When the reaction O-H* + Ti(NMe2)4 → O-Ti(NMe2)3* + HNMe2 (first ligand exchange) on hydroxylated MgO(111), with 13.1 bridging OH per nm² (computational cell spanning 0.91 nm^2) is calculated with transition-state theory on rev-vdW-DF2//r2SCAN+rVV10 (remark: r2SCAN+rVV10 missed its lab check on barriers; a higher saddle may lie on the way; crowded by its periodic images), the log10(kf/s⁻¹) at 100 °C starting from the adsorbed pre-reaction complex is 2.8, the log10(kf/s⁻¹) at 200 °C starting from the adsorbed pre-reaction complex is 5.0, the log10(kf/s⁻¹) at 300 °C starting from the adsorbed pre-reaction complex is 6.3 and the log10(kf/s⁻¹) at 400 °C starting from the adsorbed pre-reaction complex is 7.3. When the reaction O-In(acac)2* + H2O → O-In(OH)(acac)* + Hacac (co-reactant's ligand exchange; following O-H* + In(acac)3 → O-In(acac)2* + Hacac; the grafted In is bonded to one O and one OH of the surface) on hydroxylated wurtzite ZnO(0001), with 5.6 bridging OH per nm² (1.08 nm² cell) is calculated with transition-state theory on ωB97M-V//r2SCAN+rVV10 (remark: r2SCAN+rVV10 missed its lab check on barriers; a lower path may exist; the polar slab has an unscreened field; the products lie above the transition state), the log k (base 10, s⁻¹) relative to an intermediate as the starting state, T = 400 °C is 6.0. We ran transition-state theory on r2SCAN+rVV10 on the etch step (*O)3Si(OH) + HF(g) + NH3(g) → (*O)2SiF(OH) + *OH + NH3(g) (HF breaking the Si-O back bond, with NH3 as the proton's relay) on amorphous SiO2 with a surface OH concentration of 4.1 × 10¹⁴ cm⁻² (Si site with initial Si–O bond lengths of 1.59, 1.61, 1.64 and 1.65 Å, cell area 1.45 nm²) (remark: this method missed its lab check on barriers; one patch of a glass that a learned potential made; one site of one small amorphous model; the surface is metastable, as it has a lower form) and found that its log10 of the rate coefficient in s⁻¹ for crossing the activation barrier from the adsorbed state, 25 °C is -1.5, its log10 of the rate coefficient in s⁻¹ for crossing the activation barrier from the adsorbed state, 250 °C is 4.5 and its log10 of the rate coefficient in s⁻¹ for crossing the activation barrier from the adsorbed state, 600 °C is 7.7. When the reaction N-ZrCl3* + NH3 + NH3 → N-ZrCl2(NH2)* + NH3·HCl (co-reactant's ligand exchange; following N-H* + ZrCl4 → N-ZrCl3* + HCl; the grafted Zr is bonded to one N and three NH2 of the surface) on β-Si3N4(0001) surface with 6.0 NH2/nm² and 6.0 NH/nm² (1.50 nm² simulation cell) is calculated with transition-state theory on HSE06-D3(BJ)//r2SCAN+rVV10 (remark: r2SCAN+rVV10 missed its lab check on barriers; the products lie above the transition state), the lg(k/s⁻¹), adsorbed state → TS, at 100 °C is 1.1, the lg(k/s⁻¹), adsorbed state → TS, at 200 °C is 3.0, the lg(k/s⁻¹), adsorbed state → TS, at 300 °C is 4.2 and the lg(k/s⁻¹), adsorbed state → TS, at 400 °C is 5.1. When the reaction Mg(C5H5)2(g) → MgC5H5* + C5H5* (dissociative adsorption; MgC5H5 goes to the N atom and C5H5 to the In atom) at two top atoms that face each other across a trough (bare In and bare N) on clean InN(11-20) (1.40 nm² cell) is calculated with transition-state theory on HSE06-D3(BJ)//r2SCAN+rVV10 (remark: r2SCAN+rVV10 missed its lab check on barriers; a higher saddle may lie on the way; a lower path may exist; the saddle may be that of another motion), the lg(k/s⁻¹), adsorbed state → TS, at 400 °C is 2.3, the lg(k/s⁻¹), adsorbed state → TS, at 550 °C is 4.2 and the lg(k/s⁻¹), adsorbed state → TS, at 700 °C is 5.6. We ran transition-state theory on ωB97M-V//r2SCAN+rVV10 on the reaction N-H* + SiCl4 → N-SiCl3* + HCl (first ligand exchange) on AlN(10-10) passivated with NH2 on Al and H on N, one on each top-layer atom (0.93 nm² simulation cell) (remark: r2SCAN+rVV10 missed its lab check on barriers; the products lie above the transition state; the saddle may be that of another motion) and found that its lg(k/s⁻¹), adsorbed state → TS, at 400 °C is 8.3. We ran transition-state theory on ωB97M-V//r2SCAN+rVV10 on the reaction Cl* + H* → HCl(g) (recombinative desorption) at two top atoms that face each other across a trough (In-Cl and P-H) on otherwise clean InP(110) surface (1.47 nm² simulation cell) (remark: r2SCAN+rVV10 missed its lab check on barriers; the products lie above the transition state; the saddle may be that of another motion) and found that its log k (base 10, s⁻¹), 400 °C is 6.2, its log k (base 10, s⁻¹), 550 °C is 7.6 and its log k (base 10, s⁻¹), 700 °C is 8.6. When the reaction O-H* + AlCl3 → O-AlCl2* + HCl (first ligand exchange) on hydroxylated monoclinic ZrO2(001) with 7.5×10¹⁴ cm⁻² bridging OH groups (1.07 nm² simulation cell) is calculated with transition-state theory on ωB97M-V//r2SCAN+rVV10 (remark: r2SCAN+rVV10 missed its lab check on barriers; a higher saddle may lie on the way; a lower path may exist), the lg(k/s⁻¹), adsorbed state → TS, at 100 °C is 1.2, the lg(k/s⁻¹), adsorbed state → TS, at 200 °C is 3.9, the lg(k/s⁻¹), adsorbed state → TS, at 300 °C is 5.7 and the lg(k/s⁻¹), adsorbed state → TS, at 400 °C is 7.0.